crystal & system & method & remark & result \\
\hline
iodine-assisted activation H2* + I* → HI* + H* on Mo(321) precovered with 6.3 I per nm² & surface cell area 1.11 nm² & harmonic transition-state theory on RPBE//rev-vdW-DF2 & an adsorbed state may be short-lived; only an estimate, as no saddle converged & log10 of the forward rate coefficient in s⁻¹ per surface site at 200 °C, for unit coverages of the reactants -8.7; log10 of the forward rate coefficient in s⁻¹ per surface site at 300 °C, for unit coverages of the reactants -5.7; log10 of the forward rate coefficient in s⁻¹ per surface site at 400 °C, for unit coverages of the reactants -3.6; log10 of the reverse reaction rate per site in s⁻¹ at unit coverages and 300 °C 4.7 \\
reaction Rh(C2H4)2(Cp)* → Rh(C2H4)(Cp)* + C2H4* on Rh(211) precovered with 11.2 H per nm² & surface cell area 1.78 nm² & harmonic transition-state theory on optB88-vdW//rev-vdW-DF2 & the same calculation in rev-vdW-DF2 missed its lab check on clean surfaces' barriers; an adsorbate's ring lies on the surface, and has nearly left its metal; an adsorbed state may be short-lived; may be too fast, as any rise to the separated fragments isn't counted; further bonds break past the saddle & log10(k_1/s⁻¹), forward step, T = 200 °C 12.8; log10(k_1/s⁻¹), forward step, T = 300 °C 12.8; log10(k_1/s⁻¹), forward step, T = 400 °C 12.8 \\
the reaction SiH4* + F* → SiH3* + HF* on Si-terminated TaSi2(10-12) precovered with 15.7 F per nm² & 1.53 nm² cell & harmonic transition-state theory on r2SCAN+rVV10//rev-vdW-DF2 & the same calculation in rev-vdW-DF2 missed its lab check on clean surfaces' barriers; the surface itself rearranges; the layer rearranges into a lower form than its reference; an adsorbed state may be short-lived; it may split as it lands; the layer rearranges into a higher form than its reference, and a lower one may exist; the layer has a lower arrangement that the search missed; the search may have missed a lower arrangement of the layer; may include a further rebuilding of the surface; a lower path, on which other bonds change too, may exist & log10 of the forward rate coefficient in s⁻¹ per surface site at 200 °C, for unit coverages of the reactants -23.5; log10 of the forward rate coefficient in s⁻¹ per surface site at 300 °C, for unit coverages of the reactants -17.4; log10 of the forward rate coefficient in s⁻¹ per surface site at 400 °C, for unit coverages of the reactants -13.2 \\
decomposition of CH3C(O)CHC(CH2)O* into CH3CCHC(CH2)O* and O* over Ni/Si-terminated NiSi(010) (lattice constants ordered b < a < c) & - & harmonic transition-state theory on optB88-vdW//rev-vdW-DF2 & the same calculation in rev-vdW-DF2 missed its lab check on barriers & log10(k_1/s⁻¹), forward step, T = 200 °C 0.2; log10(k_1/s⁻¹), forward step, T = 300 °C 2.5; log10(k_1/s⁻¹), forward step, T = 400 °C 4.0; log10 of the reverse reaction rate per site in s⁻¹ at unit coverages and 300 °C -4.8 \\
reaction Co(acac)2* → Co(acac)* + acac* on Si-terminated CoSi2(111) precovered with 16.1 Si per nm² & 1.49 nm² cell, acac: acetylacetonate & harmonic transition-state theory on RPBE//rev-vdW-DF2 & the barrier may be too high, as the path starts above the reactants' lowest state; the program warned about an electronic state; may be too fast, as any rise to the separated fragments isn't counted; the reactant is unbound in this method, so this means little & log10(k_1/s⁻¹), forward step, T = 200 °C 6.0; log10(k_1/s⁻¹), forward step, T = 300 °C 7.3; log10(k_1/s⁻¹), forward step, T = 400 °C 8.2 \\
Si2H6 decomposition (Si2H6* → 2 SiH3*) on Si-terminated (111) C54-TiSi2 predosed with 1.7 C6H6 per nm² & surface cell area 1.82 nm² & harmonic transition-state theory on r2SCAN+rVV10//rev-vdW-DF2 & the same calculation in rev-vdW-DF2 missed its lab check on clean surfaces' barriers; an adsorbed state may be short-lived; it may split as it lands; the saddle is mainly another motion than the bond's breaking; further bonds break past the saddle & log10(k_1/s⁻¹), forward step, T = 200 °C 11.0; log10(k_1/s⁻¹), forward step, T = 300 °C 11.2; log10(k_1/s⁻¹), forward step, T = 400 °C 11.3 \\
RuF5* → RuF4* + F* on Ru/Si-terminated CsCl-type RuSi(110) with 14.4 Si/nm² preadsorbed & surface cell area 0.97 nm² & harmonic transition-state theory on rev-vdW-DF2 & this method missed its lab check on clean surfaces' barriers; an adsorbed state may be short-lived; it may split as it lands; no saddle was found on the path; may be too fast, as any rise to the separated fragments isn't counted; further bonds break past the saddle & log10(k_1/s⁻¹), forward step, T = 200 °C 13.0; log10(k_1/s⁻¹), forward step, T = 300 °C 13.1; log10(k_1/s⁻¹), forward step, T = 400 °C 13.1 \\
reaction Al(Me-amd)(CH3)2* → Al(CH3)2* + Me-amd* on Al/Cu-terminated θ-CuAl2(101) & Me-amd: N,N'-dimethylacetamidinate & harmonic transition-state theory on RPBE//rev-vdW-DF2 & the reactant is unbound in this method, so this means little & log10(k_1/s⁻¹), forward step, T = 200 °C 11.0; log10(k_1/s⁻¹), forward step, T = 300 °C 11.3; log10(k_1/s⁻¹), forward step, T = 400 °C 11.6 \\